Computed values

Rhenium replacing silicon (Re_Si) in beta-trisilicon tetranitride in P63/m, hexagonal (spin magnetic moments of 1 and 0 μB in charge states -2 and -3, respectively) was studied in DD-r2SCAN (remark: one charge is never the lowest (negative U)), where its ΔQ (-2/-3) equals 2.11 amu^½ Å and its maximum displacement of any atom between the q = -2 and q = -3 geometries equals 0.14 Å.
Within HISS, a vacancy of Zr in HfZrO4 in Pc (net spin 0 μB at charge -2 and 1 μB at charge -3, in a metastable form at charge -2) (remark: one charge is never the lowest (negative U)) is found to have a ΔQ (-2/-3) of 6.81 amu^½ Å and a maximum displacement of any atom between the q = -2 and q = -3 geometries of 0.99 Å.
Within DD-r2SCAN, an oxygen–zinc divacancy (v_O–v_Zn) in InGaZnO4 (indium gallium zinc oxide) in P2/m, monoclinic (cations ordered, O site, first shell of 2 Ga + 2 Zn with mean distance 1.99 Å, m_tot = 0 μB at q = +2 and 1 μB at q = +1, metastable (not lowest-energy) state at q = +2) (remark: may be a broken-symmetry spin state; one charge is never the lowest (negative U)) is found to have a ΔQ (+2/+1) of 5.69 amu^½ Å and a maximum displacement of any atom between the q = +2 and q = +1 geometries of 0.30 Å.
Ruthenium in an interstitial position (Ru_i) in monoclinic hafnium dioxide (spin magnetic moments of 2 and 1 μB in charge states +2 and +1, respectively) was studied in DD-r2SCAN (remark: the spin is unsure), where its ΔQ (+2/+1) equals 1.80 amu^½ Å and its maximum displacement of any atom between the q = +2 and q = +1 geometries equals 0.08 Å.
A copper substitutional (Cu_Ge) in Ge (germanium) (spin magnetic moments of 1 and 2 μB in charge states 0 and -1, respectively) was studied in r²SCAN (remark: the spin is unsure; depends on the cell's size), where its ΔQ (0/-1) equals 1.21 amu^½ Å and its maximum displacement of any atom between the q = 0 and q = -1 geometries equals 0.04 Å.
Within HSE06, a missing oxygen atom (v_O) in hexagonal lanthanum(III) oxide in P-3m1, trigonal (6-fold La-coordinated O site, mean distance 2.73 Å, total magnetic moment 0 μB for q = 0 and 1 μB for q = -1) (remark: one charge is never the lowest (negative U)) is found to have a ΔQ (0/-1) of 2.70 amu^½ Å and a maximum displacement of any atom between the q = 0 and q = -1 geometries of 0.10 Å.
Within HSE06, hydrogen at an interstitial site near the interface of nitrided SiO2 with the polar basal faces of 4H-SiC (in amorphous SiO2, 3.5 Å from interface 1 (nitrided SiO2 on Si-face 4H-SiC(0001)), bonded to 1 C for q = +1 and 1 Si for q = -1) (remark: one site in one model; a metastable level; its depth differs with its charge; this method missed its lab check; includes rebonding) is found to have a ΔQ (0/-1) of 11.4 amu^½ Å.
Within HSE06, Mo on In's site in bixbyite In2O3 in Ia-3 (on the In site with 6 O neighbours at a mean 2.19 Å, net spin 1 μB at charge +2 and 2 μB at charge +1, in a metastable form at charge +2) is found to have a ΔQ (+2/+1) of 1.42 amu^½ Å and a maximum displacement of any atom between the q = +2 and q = +1 geometries of 0.13 Å.
A calcium–vacancy defect pair (Ca_Ga–v_N) in GaN (gallium(III) nitride) (spin magnetic moments of 0 and 1 μB in charge states +2 and +1, respectively) was studied in HSE06, where its ΔQ (+2/+1) equals 3.93 amu^½ Å and its maximum displacement of any atom between the q = +2 and q = +1 geometries equals 0.26 Å.
Chromium replacing gallium (Cr_Ga) in β-gallia (4-fold O-coordinated Ga site, mean distance 1.84 Å, total magnetic moment 0 μB for q = +3 and 1 μB for q = +2) was studied in HISS, where its ΔQ (+3/+2) equals 2.21 amu^½ Å and its maximum displacement of any atom between the q = +3 and q = +2 geometries equals 0.16 Å.
Within r²SCAN, tellurium replacing oxygen (Te_O) in monoclinic zirconium oxide (3-fold Zr-coordinated O site, mean distance 2.09 Å, total magnetic moment 0 μB for q = 0 and 1 μB for q = -1) is found to have a ΔQ (0/-1) of 1.58 amu^½ Å and a maximum displacement of any atom between the q = 0 and q = -1 geometries of 0.15 Å.
Within HISS, rhodium in an interstitial position (Rh_i) in 4H-carborundum (total magnetic moment 2 μB for q = +1 and 1 μB for q = 0, metastable configuration at q = 0) (remark: the spin is unsure) is found to have a ΔQ (+1/0) of 10.09 amu^½ Å and a maximum displacement of any atom between the q = +1 and q = 0 geometries of 0.92 Å.
Within DD-r2SCAN, Hf on Ga's site in zinc-blende GaAs in F-43m (net spin 0 μB at charge +1 and 1 μB at charge 0) is found to have a ΔQ (+1/0) of 1.23 amu^½ Å and a maximum displacement of any atom between the q = +1 and q = 0 geometries of 0.03 Å.
Within DD-r2SCAN, a bismuth–zinc defect pair (Bi_Si–Zn_Si) in Si (elemental silicon) (spin magnetic moments of 1 and 0 μB in charge states 0 and -1, respectively) is found to have a ΔQ (0/-1) of 1.19 amu^½ Å and a maximum displacement of any atom between the q = 0 and q = -1 geometries of 0.07 Å.
Within HSE06, an N(Si)2 dangling-bond defect near the Si(111)/Si3N4 interface (d_int = 0.8 Å (in a-Si3N4, from interface #1)) (remark: one site in one model; one charge is only metastable; the glass itself may hold the carrier; a nearby site is lower; a lower state of another sort isn't counted; this method missed its lab check; includes rebonding) is found to have a ΔQ (+1/0) of 4.9 amu^½ Å.
Palladium replacing silicon (Pd_Si) in zinc-blende SiGe in F-43m, cubic (chemically ordered alloy, total spin moment of 1 μ_B in the +1 charge state and 0 μ_B in the 0 charge state) was studied in HISS (remark: the same atoms are lower as another defect; the spin is unsure), where its ΔQ (+1/0) equals 4.42 amu^½ Å and its maximum displacement of any atom between the q = +1 and q = 0 geometries equals 0.19 Å.
A vacancy–hydrogen defect pair (v_O–H_i) in ZnO (zinc(II) oxide) (total magnetic moment 0 μB for q = +3 and 1 μB for q = +2, metastable configuration at q = +3) was studied in HISS (remark: one charge is never the lowest (negative U); the pair isn't bound at some charges), where its ΔQ (+3/+2) equals 6.64 amu^½ Å and its maximum displacement of any atom between the q = +3 and q = +2 geometries equals 0.62 Å.
Within HISS, rhenium replacing silicon (Re_Si) in quartz (silicon dioxide) in P3221, trigonal (spin magnetic moments of 2 and 1 μB in charge states +1 and 0, respectively) is found to have a ΔQ (+1/0) of 4.08 amu^½ Å and a maximum displacement of any atom between the q = +1 and q = 0 geometries of 0.43 Å.
oxygen vacancy near the interface of germanium (001) with Al2O3 (1.4 Å into the amorphous Al2O3 film, measured from interface 1 (top (001) surface of Ge in contact with Al2O3), mixed-coordination site (1 Al, 1 Ge)) was studied in HSE06 (remark: one site in one model; one charge is only metastable; includes a wider rearrangement of the stack; the carrier is trapped on other atoms nearby; this method missed its lab check; includes rebonding), where its ΔQ (+1/0) equals 30.7 amu^½ Å.
Tungsten replacing gallium (W_Ga) in GaP (gallium(III) phosphide) (spin magnetic moments of 2 and 1 μB in charge states +1 and 0, respectively) was studied in DD-r2SCAN, where its ΔQ (+1/0) equals 1.01 amu^½ Å and its maximum displacement of any atom between the q = +1 and q = 0 geometries equals 0.03 Å.
Within HSE06, zinc replacing aluminum (Zn_Al) in AlN (aluminium nitride) (spin magnetic moments of 2 and 1 μB in charge states +1 and 0, respectively) is found to have a ΔQ (+1/0) of 1.29 amu^½ Å and a maximum displacement of any atom between the q = +1 and q = 0 geometries of 0.12 Å.
Within HSE06, an O-vacancy defect near the Hf0.5Zr0.5O2(100) (orthorhombic)/SiO2 (amorphous) interface (d = 5.8 Å from interface 2 into a-SiO2, local coordination 2 × Si) (remark: one site in one model; this method missed its lab check; includes rebonding) is found to have a ΔQ (+2/0) of 9.9 amu^½ Å.
Within HISS, rhodium replacing aluminum (Rh_Al) in α-aluminium oxide in R-3c, rhombohedral (spin magnetic moments of 0 and 1 μB in charge states 0 and -1, respectively) is found to have a ΔQ (0/-1) of 1.56 amu^½ Å and a maximum displacement of any atom between the q = 0 and q = -1 geometries of 0.19 Å.
Within HSE06, an N vacancy near the interface of SiO2 on Si3N4 (6.2 Å into the amorphous Si3N4 from interface 2, at a site bonded to 3 Si) (remark: one site in one model; this method missed its lab check; includes rebonding) is found to have a ΔQ (-1/-3) of 14.0 amu^½ Å.
extra O atom at an interstitial site near the amorphous Al2O3/amorphous InGa3Zn2O8 interface (0.9 Å into the amorphous InGa3Zn2O8 from interface 2, bonded to 1 Al + 1 In + 1 O at charge +2, bonded to 1 Ga + 1 In + 1 Zn at charge -2) was studied in HSE06 (remark: one site in one model; includes a wider rearrangement of the stack; the defect moves or rebonds away from this site; not converged with the cell's size; its depth differs with its charge; this method missed its lab check; includes rebonding), where its ΔQ (0/-2) equals 27.2 amu^½ Å.